{"compound": "α-cristobalite SiO₂(101) surface with 4.9 single silanol groups/nm²", "system": "reaction O-GaMe2* + N2O → O-GaMe(OMe)* + N2 (oxidant's insertion; following O-H* + GaMe3 → O-GaMe2* + CH4; the grafted Ga is bonded to one O and one OH of the surface), A_cell = 1.63 nm²", "method": "RPBE//r2SCAN+rVV10", "remark": "not checked against measurements", "energy of adsorption of the unreacted species (exothermic taken as negative) [eV]": 0.10, "net energy change from isolated reactants to isolated products [eV]": -2.48, "reaction energy ΔE from non-interacting reactants to adsorbed products, desorption not included [eV]": -2.37, "energy cost of releasing the product molecule from the surface into the gas phase [eV]": -0.10}
{"compound": "amorphous HfO₂ surface bearing 6.7 OH groups per nm²", "system": "reaction O-Hf(C5H5)(NMe2)2* + H2O → O-Hf(C5H5)(NMe2)(OH)* + HNMe2 (co-reactant's ligand exchange; following O-H* + HfCp(NMe2)3 → O-Hf(C5H5)(NMe2)2* + HNMe2; the grafted Hf is bonded to one O and one OH of the surface), in-plane supercell area 1.19 nm²", "method": "HSE06-D3(BJ)//r2SCAN+rVV10", "remark": "not checked against measurements; one patch of a glass that a learned potential made", "precursor-state adsorption energy before reaction (negative = bound) [eV]": -0.81, "E(separated products) − E(separated reactants) [eV]": -0.86, "product-complex energy relative to the separated reactants (products adsorbed, not yet desorbed) [eV]": -1.56, "E_des (product) [eV]": 0.70}
{"compound": "β-Si₃N₄(0001) surface with 6.0 F atoms and 6.0 NH groups per nm²", "system": "etch step (*N)2(*NH)SiF + H2O(g) → (*N)(*NH)SiF(OH) + *NH (H2O breaking the Si-N back bond (to *N)), A_cell = 1.50 nm²", "method": "rev-vdW-DF2//r2SCAN+rVV10", "remark": "not checked against measurements", "adsorption energy of the pre-reaction complex (negative if exothermic) [eV]": -0.39, "reaction energy from separated reactants to product [eV]": 0.82, "ΔE_rxn (separated reactants → product, best site found) [eV]": 0.12}
{"compound": "(110) surface of silicon with every outermost atom terminated by a single fluorine atom", "system": "etch step (*Si)SiF3 + H2O(g) → *SiH + SiF3(OH)(g) (H2O breaking the last Si-Si back bond; once the site has reacted with 2 F2), A_cell = 1.25 nm²", "method": "RPBE//r2SCAN+rVV10", "remark": "not checked against measurements", "adsorption energy of the pre-reaction complex (negative if exothermic) [eV]": 0.02}